A vacant O site adjacent to a vacant Hf site in ordered Hf₀.₅Zr₀.₅O₂ (space group Pc) (polar orthorhombic phase, Hf and Zr in alternate (001) planes, charge -3, spin 1/2, on the O site with 2 Hf and 1 Zr at a mean 2.11 Å, about C1 symmetry, nucleus: Zr with 6 O at 2.02 to 2.28 Å, with the most spin) was studied in r2SCAN on HSE06 geometries (remark: hardly checked against measurements for such a metal; much of the isotropic part may be the PAW potential's error; the isotropic part is numerically unsure by about 3 MHz; the orbital term is left out, and may be large; the isotropic part lacks core polarization; in a test radical the isotropic part was over 25% off the all-electron value), where its isotropic hyperfine parameter a for zirconium-91 equals -115 MHz.
Within DD-PBE0 on HSE06 geometries, a vacant O site adjacent to O-site C in monoclinic ZrO₂ (charge -1, spin 1/2, on the O site with 4 Zr at a mean 2.21 Å and the O site with 3 Zr at a mean 2.09 Å, about C1 symmetry, nucleus: Zr with 7 O at 2.06 to 2.28 Å, 3.39 Å from the atom with the most spin) (remark: hardly checked against measurements for such a metal; much of the isotropic part may be the PAW potential's error; the isotropic part is numerically unsure by about 3 MHz; the orbital term is left out, and may be large; the isotropic part lacks core polarization) is found to have an isotropic hyperfine parameter a for zirconium-91 of -9.63 MHz.